Calculated properties

r2SCAN+U gives trigonal Rb2ScTiCl6 (#164) a volume of 27.4 Å³ per atom. PBEsol+DMFT at 600 K, paramagnetic predicts that tetragonal Cs2PbCrCl6 (#128) has a largest instantaneous local moment along one axis by DMFT of 3.98 μB and a paramagnet's largest lasting local moment along one axis by DMFT of 3.9 μB.